chalcopyrite BeSiN2 (I-42d) (at 5 GPa) was studied in HSE06 hybrid DFT, where its computed band gap equals 4.9 eV.